First-principles data

rhombohedral perovskite LaAlO₃, K at the La position (K_La), 1 in 8 by DFT-PBEsol → ΔE_sub 8.11 eV
Sn₂GeSi₂ (C2/m), In at the Ge position (In_Ge), 1 in 6 by SOGGA11 (remark: doubtful: it includes the strain energy of another functional's geometry) → ΔE_sub 0.80 eV
Sc₅Ni₂Sn (Fmmm), Pd at the Ni position (Pd_Ni), 1 in 8 by hybrid DFT (HSE06) → ΔE_sub -1.23 eV
Sc₄Si₃ (I4̄3d), As at the Si position (As_Si), 1 in 12 by r²SCAN+SOC → ΔE_sub -1.46 eV
SrLaIr (P2₁/m), Pt at the Ir position (Pt_Ir), 1 in 8 by MACE-MPA-0 (machine-learned potential) → ΔE_sub -1.02 eV
anti-CdI2-type Ti₂O (P3̄m1), F at the O position (F_O), 1 in 9 by hybrid DFT (HSE06) → ΔE_sub 2.31 eV
HfZr₂Ti₅N₄ (Pmm2), Sn at the Ti position (Sn_Ti) (site 4 of 4), 1 in 15 by PET-OMAD-S (machine-learned potential) → ΔE_sub 3.21 eV
hexagonal delafossite ScCuO₂, Sr at the Sc position (Sr_Sc), 1 in 8 by DFT-PBEsol → ΔE_sub 3.97 eV
InAlTe3 (R3m), Ge substituting for Al, 1 in 7 by MACE-MPA-0 (machine-learned potential) (remark: doubtful: it includes the strain energy of another functional's geometry) → ΔE_sub 0.53 eV
CaAgCu₄ (F4̄3m), Na at the Ca position (Na_Ca), 1 in 4 by DFT (LDA) (remark: doubtful: it includes the strain energy of another functional's geometry) → ΔE_sub 1.24 eV
TaAs (I4₁md), Ti at the Ta position (Ti_Ta), 1 in 18 by r²SCAN+D3(BJ)+SOC (remark: doubtful) → ΔE_sub -0.72 eV
Sr₂PdCu₃Sn₄ (C222), La at the Sr position (La_Sr), 1 in 6 by PET-OMAD-S (machine-learned potential) → ΔE_sub -0.55 eV